First-principles data

single-layer GaS stacked on polar single-layer CuGaP2Se6, √3×√3 on 1×1 cells, rotated by 30°, the polar layer strained to fit, the polar layer's dipole away from GaS, which lies on its side without the Cu by optB86b-vdW (remark: not checked against measurements; the polarity is only the starting one, as the polar layer doesn't keep both) => valence band maximum relative to the vacuum above -5.143 eV, conduction band minimum relative to the vacuum above -4.579 eV
a-In–Ga–Zn–O with cation ratio In:Ga:Zn = 3:1:1, O atom (bonded to 2 In and 1 Ga; 2.84 Å from the defect) at an O vacancy (charge 0; the missing O was bonded to 2 In and 1 Ga; nearest metals In at 1.4 Å, Ga at 1.8 Å, In at 2.9 Å, In at 3.3 Å and Zn at 3.5 Å) by HSE06 on r2SCAN geometries (remark: such values missed their lab check; a learned potential made the glass; includes a lasting rearrangement of the glass) => quadrupole coupling C_Q of ¹⁷O 6.21 MHz
hydroxylated α-Al2O3(0001) surface with 15.3 bridging OH groups per nm², C atom (in a molecule with no bond to the surface; bonded to 2 H, C and P) of intact adsorbed BuPO3H2, coverage 0.73 per nm² by PBEsol ΔSCF on r2SCAN+rVV10 geometries (remark: not checked against measurements) => core-level C 1s binding-energy shift (relative to C bonded to 2 H, C and P in gaseous BuPO3H2) -1.33 eV
SiH3CH3* dissociation into SiH2CH3* and H* on Si-terminated NbSi2(10-12) with 9.1 preadsorbed Cl atoms per nm², 1.53 nm² cell by harmonic transition-state theory on optB88-vdW//rev-vdW-DF2 (remark: the same calculation in rev-vdW-DF2 missed its lab check on clean surfaces' barriers; the layer has a lower arrangement that the search missed; the surface itself rearranges; the layer rearranges into a higher form than its reference, and a lower one may exist; the search may have missed a lower arrangement of the layer; may include a further rebuilding of the surface; the barrier may be far too high, as the top wasn't joined to the reactant; getting through the layer probably has a higher barrier; no saddle, as the path falls straight to the products) => log10 of the reaction probability per collision from the gas (300 °C, if the layer doesn't block it) -6.5
clean (11-20) AlN, neutral Sc atom on Al's site, 1.07 nm² cell by r2SCAN+rVV10 => mean length of the Sc atom's bonds to the host (in the top atomic layer) 2.03 Å, mean length of the Sc atom's bonds to the host (in the second atomic layer) 2.06 Å, mean length of the Sc atom's bonds to the host (in the third atomic layer) 2.06 Å, mean length of the Sc atom's bonds to the host (in the fourth atomic layer) 2.05 Å, mean length of the Sc atom's bonds to the host (in the fifth atomic layer) 2.05 Å
a Si dangling bond (backed by three O) near the interface of SiO2 on Si0.5Ge0.5(001) strained to Si, 3.6 Å into the amorphous SiO2 from interface 2, total charge 0, reaction: Si-H + HF → Si-F + H2 by r2SCAN+rVV10 (remark: one path at one site in one model; not checked against measurements) => energy of the transition state relative to the neutral passivated site alone and HF in the gas 1.00 eV, energy of the final state relative to the neutral passivated site alone and HF in the gas -1.61 eV, reaction energy from separated reactants to separated products -1.52 eV
O vacancy with added N near the amorphous HfO2/amorphous InGa3Zn2O8 interface, 2.0 Å into the amorphous HfO2 from interface 1 by HISS (remark: one site in one model; one charge is only metastable; the defect moves or rebonds away from this site; includes a wider rearrangement of the stack; the same calculation in HSE06 missed its lab check) => transition level above valence band of amorphous InGa3Zn2O8 (+3/+2) 3.85 eV
monoclinic zirconia, (N_{O}–Ti_{Zr}) defect complex, charge +4, at a 3-fold site of O, C1 symmetry by RPBE at r2SCAN's lattice => mean distance from N to 2 O neighbours (for the defect's N) 1.371 Å
amorphous HfO2 with 6.7 OH per nm², intact adsorbed tBuOH, coverage 0.84 per nm² by r2SCAN on r2SCAN+rVV10 geometries (remark: one small patch, and a learned potential made the glass) => shift of the vacuum level by the adsorbate (relative to the adsorbate-free surface) -0.42 eV
diamond (carbon), (O_{C}–V_{C}) defect complex, net spin 1 μB at charge +1 and 2 μB at charge 0 by HISS (remark: may be a broken-symmetry spin state; such values missed their lab check) => emission width at 0 K (electron capture at charge +1) 0.23 eV, emission width at 0 K (hole capture at charge 0) 0.26 eV
niobium cluster (n = 2) on a bare AlN(10-10) substrate, lowest form found, unreacted with the surface by HSE06+D3(BJ)//r2SCAN+rVV10 (remark: the same calculation in r2SCAN+rVV10 missed its lab check) => binding energy per atom against isolated adatoms (positive if bound) 0.63 eV, energy to detach one atom as an isolated adatom 1.26 eV, binding energy per atom against free atoms (positive if bound) 4.46 eV
α-cristobalite SiO2(101) with 4.9 single silanols per nm², band of the symmetric Si-Cl stretch of Cl bonded to Si (one mode per cell) at the reacting site after the step O-SiMe3* + SiCl4 → O-SiCl3* + SiMe3Cl (earlier: SiMe3(NMe2) binds at O-H and loses NMe2 as HNMe2), 1.6 nm² cell by HSE06-D3(BJ) (remark: not checked against measurements; the product may have lower forms; less sure, as it couples to atoms that were held) => infrared intensity (per cell, field normal to the surface) 32 km/mol
(0001) surface of GaN with an Cl : top-Ga ratio of 3 : 4, etch step *GaCl2 + *N + HF(g) + HF(g) → *GaCl2-F + *N-H + HF(g), where F is shared with Ga and Ga (HF splitting its H-F bond over GaCl2 and N, with a second HF as the proton's relay), 1.05 nm² cell by r2SCAN+rVV10 (remark: the polar slab has an unscreened field) => zero-point correction to the co-adsorption energy of both molecules before reaction 0.08 eV
R3m-phase InGaZnO4 doped on the In site at Mn/(Mn + In) = 11.1 at.% (1.4×10²¹ Mn atoms/cm³), crystal with Ga and Zn in separate layers, periodic array of neutral dopants, at the undoped r2SCAN lattice, no spin-orbit coupling by HSE06 on r2SCAN geometries (remark: not checked against measurements) => calculated band gap of the undoped host 2.995 eV
amorphous In-Ga mixed oxide with a molar In-to-Ga ratio of 1:2, Ga atom (bonded to 4 O; 3.84 Å from the defect) at interstitial H (charge +1; as a hydroxyl; nearest metals Ga at 2.3 Å, Ga at 2.4 Å, In at 2.5 Å, Ga at 3.0 Å and In at 3.0 Å) by r²SCAN (remark: not checked against measurements; a learned potential made the glass; without the cell's charged background, about 0.2 eV higher per unit of positive charge; with the core hole its sign may differ) => initial-state Ga 1s binding-energy shift (relative to its element's mean in the defect-free film) 0.19 eV, initial-state Ga 1s binding-energy shift (relative to the same atom without the defect) 0.02 eV
Ni5Al3 (Cmmm), interstitial N next to a vacancy of Ni, vacancy on the 4e Ni site, with the a axis shorter than b by r²SCAN (remark: not checked against measurements) => formation energy relative to that of N's most stable site (extreme Ni-rich limit, where a native defect costs no energy) 0.51 eV, formation energy relative to that of N's most stable site (extreme Al-rich limit, where a native defect costs no energy) 0.18 eV, formation energy relative to that of N's most stable site (chemical potentials midway between their two extremes) 0.34 eV
diffusion of the pair of substitutional Cu and a vacancy on Ta sites along the (11-22) twin boundary in WC-type TaN by GGA-PBEsol (remark: not checked against measurements; not relaxed in its magnetic state) => migration barrier in the easiest direction minus the bulk's -0.61 eV, migration barrier in the easiest direction minus the bulk's, plus the segregation energy -3.68 eV
zirconium trialuminide (I4/mmm, #139), free-standing [110] nanowire (d = 0.56 nm), D023 structure, 8 atoms per repeat, as Al6Zr2 by PBEsol on rescaled r2SCAN geometries (remark: this method missed its lab check on elements' work functions; partly reconstructed from the ideal cut) => work function 3.60 eV
rutile tin dioxide (P42/mnm, #136), (Al_{Sn}–Al_{Sn}) defect complex, charge 0, spin 1, about C1 symmetry, nucleus: Sn with 6 O at 2.06 to 2.10 Å, 3.54 Å from the atom with the most spin by HSE (remark: the isotropic part lacks core polarization) => principal ¹¹⁹Sn hyperfine value (smallest in size) 14.0 MHz, principal ¹¹⁹Sn hyperfine value (middle in size) 15.0 MHz, principal ¹¹⁹Sn hyperfine value (largest in size) 15.6 MHz
lone Mo adatom at a square-microfaceted A step on Pd(111) by transition-state theory on RPBE with PBEsol's prefactor (remark: the same calculation in r2SCAN+rVV10 missed its lab check on barriers; the adatom is metastable, as it's lower once it enters or rearranges the surface; functionals disagree on its spin; the slab's magnetism may be an artefact; the prefactor is assumed, and may be tenfold off; only a scale, as the barrier is under 3 kT) => rate per path of hopping on the terrace (100 °C) 3.9e+11 s⁻¹, rate per path of hopping on the terrace (250 °C) 7.8e+11 s⁻¹, rate per path of hopping on the terrace (400 °C) 1.1e+12 s⁻¹
initially bare InP(110), after adsorbing 0.7 O per nm², removal of one surface atom as InO(g), 1.47 nm² cell by rev-vdW-DF2//r2SCAN+rVV10 (remark: not checked against measurements; an upper bound; this coverage is unstable against its neighbours, or a lower structure was missed) => removal energy (at the easiest site found, with any ligands taken from the surface) 5.19 eV
lone Ir ad-atom on Pt(111) by transition-state theory on PBEsol with r2SCAN+rVV10's prefactor (remark: the same calculation in r2SCAN+rVV10 missed its lab check on barriers; the prefactor is assumed, and may be tenfold off) => rate per path of exchange with a surface atom (25 °C) 7.7e-09 s⁻¹, rate per path of exchange with a surface atom (100 °C) 0.00011 s⁻¹, rate per path of exchange with a surface atom (250 °C) 5.6 s⁻¹, rate per path of exchange with a surface atom (400 °C) 2300 s⁻¹
polar Pca2₁ Hf0.5Zr0.5O2 with cation-site fractions of 3.12% Y and 3.12% P, stress-free, one quasi-random Hf15Zr15YPO64 cell, single domain, axis 1 the long one and 3 along the polarization as counted from fluorite by r²SCAN (remark: not checked against measurements) => piezoelectric constant e33 -1.22 C/m², piezoelectric constant e31 -1.92 C/m², piezoelectric constant e32 -1.60 C/m², piezoelectric constant e15 -0.24 C/m², piezoelectric constant e24 0.65 C/m²
β-gallium oxide (C2/m, #12), Pd_{Ga}, on the Ga site with 6 O neighbours at a mean 2.00 Å, net spin 1 μB at charge 0 and 2 μB at charge -1 by r²SCAN (remark: the host also self-traps holes; from an extrapolated curve; such barriers missed their lab check, and real ones can be far lower) => classical capture barrier from the configuration-coordinate curves (hole capture at charge -1) 0.50 eV
periclase (magnesium oxide), (F_{O}–Ti_{Mg}) defect complex, charge +1, spin 1, about C4v symmetry, nucleus: F with 5 Mg at 2.10 to 2.22 Å and 1 Ti at 2.24 Å, part of the defect, 2.24 Å from the atom with the most spin by PBEsol on HSE06 geometries => net spin on the atom (in its Voronoi cell) 0.063 electrons
zircon (ZrSiO4), Au_{i} by r²SCAN (remark: this charge state isn't settled) => distance from the Au atom to its nearest neighbour, Si (charge -2) 2.26 Å, distance from the Au atom to its nearest neighbour, Si (charge -4) 2.36 Å
clean TiN(100), C atom (bonded to 2 H and 2 C; one of 2 alike) of intact adsorbed BuNH2, coverage 0.86 per nm² by r2SCAN ΔSCF on r2SCAN+rVV10 geometries (remark: not checked against measurements; the hole is probably overscreened in this small cell) => core-level C 1s binding-energy shift (relative to C bonded to 2 H and 2 C in gaseous BuNH2, a mean over 2 such atoms, after adding the adsorbate-free surface's work function) -1.22 eV, final-state (screening) part of the C 1s shift (relative to C bonded to 2 H and 2 C in gaseous BuNH2, a mean over 2 such atoms, after adding the adsorbate-free surface's work function) -1.94 eV
anatase titanium dioxide, (Al_{Ti}–Y_{Ti}) defect complex, charge -1, spin 1/2, about Cs symmetry, nucleus: O with 1 Al at 2.03 Å, 1 Ti at 2.16 Å and 1 Y at 2.34 Å, with the most spin by HSE (remark: this charge is never the stable one) => principal ¹⁷O hyperfine value (smallest in size) 80.5 MHz, principal ¹⁷O hyperfine value (middle in size) 82.7 MHz, principal ¹⁷O hyperfine value (largest in size) -313 MHz, core-polarization part of the isotropic ¹⁷O hyperfine coupling 112 MHz
WO3 (amorphous), reaction W-O + H2S → W-SH + H-O of one molecule with one W-O bond, at one 2.02 Å bond picked as typical, with the attacked W bonded to 5 O, and the leaving O to 2 W at an angle of 170° to the bond by r2SCAN on r2SCAN+rVV10 geometries (remark: the same calculation in r2SCAN+rVV10 missed its lab check on reaction energies; a learned potential made the glass; other bonds change too; its cells are open ones, with large voids; the search is unsure in glasses with a metal; the attacked bond doesn't fully break) => reaction energy (from the free gas and the empty glass, negative if favourable) -0.26 eV
protolytic ligand substitution of HfI4(g) with CH3CH(CH3)OH(g) that produces Hf(CH3CH(CH3)O)I3(g) and releases HI(g) by ωB97X-D3(BJ) => reaction entropy at 298 K and 1 bar -0.7 J/(mol K), zero-point contribution to the reaction enthalpy -13.1 kJ/mol
a parallel bilayer of HfS2 sliding from AbC AbC to AbC BcA stacking, sites lettered from the bottom, anions in capitals by optB86b-vdW (remark: not checked against measurements; this method probably binds layers somewhat too strongly) => interlayer binding energy (in AbC AbC stacking) 21.94 meV/Å², sliding barrier (out of AbC AbC stacking) 28.06 meV per unit cell, sliding barrier per area (out of AbC AbC stacking) 2.483 meV/Å², sliding barrier (out of AbC BcA stacking) 3.14 meV per unit cell
the reaction Ru(CH2CHCHCH2)(PhEt)* → Ru(cyclo[C(CHCH3)CHCHCHCHCH])(CH2CHCHCH2)* + H* on Ru(0001) precovered with 7.5 NH per nm², 1.59 nm² cell, PhEt: ethylbenzene by RPBE//rev-vdW-DF2 (remark: the layer has a lower arrangement that the search missed) => energy of the transition state relative to the gas-phase reactant 2.73 eV, energy of the transition state less that on the clean surface, both relative to the gas 2.58 eV